First-principles data

## SrHF (F-43m)
PET-MAD-S 1.6 (machine-learned potential) results
cell volume per atom: 16.2 Å3/atom